Within RPBE at r²SCAN's lattice, C on Si's site next to interstitial H in zinc-blende SiGe [F-43m] (an ordered alloy, charge 0, C3v symmetry) is found to have a bond length r(H–C) at the defect centre (64-site cell, one-point Brillouin-zone sampling) of 1.115 Å.